First-principles data

* SnSiC (P3̄m1): rVV10 DOS near EF (about ±0.2 eV) 0.109 states/eV per atom
* Hf₃AgGa₂ (P4/mmm): r²SCAN+D3(BJ) DOS near EF (about ±0.2 eV) 0.656 states/eV per atom
* IrCuAl₂ (P6₃mc): HSE12s DOS near EF (about ±0.2 eV) 0.373 states/eV per atom
* HfTaNbC₃ (Imm2): LDA DOS near EF (about ±0.2 eV) 0.300 states/eV per atom